Calculated properties

r2SCAN meta-GGA predicts that PtSi2 (Pnnm) has a real part of the dielectric constant at a wavelength of 633 nm of 14 and an absorptive part ε$_{2}$ of the complex permittivity for 633 nm light of 6.7.
r2SCAN meta-GGA predicts that Mg$_{6}$AuGa (I4/mmm, tetragonal) has a real part of the dielectric constant at a wavelength of 633 nm of -30 and an absorptive part ε$_{2}$ of the complex permittivity for 633 nm light of 16.
r2SCAN meta-GGA gives ErNiAl (P-62m) a real part of the dielectric constant at a wavelength of 633 nm of 4.5 and an absorptive part ε$_{2}$ of the complex permittivity for 633 nm light of 19.
r2SCAN meta-GGA gives Mg$_{2}$WRh$_{3}$ (P4/mmm, tetragonal) a real part of the dielectric constant at a wavelength of 633 nm of -8.4 and an absorptive part ε$_{2}$ of the complex permittivity for 633 nm light of 23.
r2SCAN+rVV10 gives RhSe (Cmcm, orthorhombic) a real part of the dielectric constant at a wavelength of 633 nm of 4.3 and an absorptive part ε$_{2}$ of the complex permittivity for 633 nm light of 10.
r2SCAN meta-GGA gives HoNi10Si2 (P4/nmm) a real part of the dielectric constant at a wavelength of 633 nm of -5.5 and an absorptive part ε$_{2}$ of the complex permittivity for 633 nm light of 23.
r2SCAN meta-GGA gives WCr3B2 (Fmm2) a real part of the dielectric constant at a wavelength of 633 nm of 6.1 and an absorptive part ε$_{2}$ of the complex permittivity for 633 nm light of 32.
r2SCAN+rVV10 predicts that NiHfTe (Cmcm) has a real part of the dielectric constant at a wavelength of 633 nm of 11 and an absorptive part ε$_{2}$ of the complex permittivity for 633 nm light of 10.
r2SCAN meta-GGA gives Ni$_{3}$Al$_{15}$Ge$_{4}$ (Im$\bar{3}$m, cubic) a real part of the dielectric constant at a wavelength of 633 nm of 1.5 and an absorptive part ε$_{2}$ of the complex permittivity for 633 nm light of 43.
r2SCAN meta-GGA gives La$_{2}$YMg$_{5}$ (I4/mmm, tetragonal) a real part of the dielectric constant at a wavelength of 633 nm of -5.0 and an absorptive part ε$_{2}$ of the complex permittivity for 633 nm light of 20.
r2SCAN meta-GGA gives Ag$_{7}$O$_{8}$(NO$_{3}$) (Fmm2, orthorhombic) a real part of the dielectric constant at a wavelength of 633 nm of 7.6 and an absorptive part ε$_{2}$ of the complex permittivity for 633 nm light of 8.1.
r2SCAN meta-GGA gives Hf3AgC (Cmcm) a real part of the dielectric constant at a wavelength of 633 nm of -2.5 and an absorptive part ε$_{2}$ of the complex permittivity for 633 nm light of 17.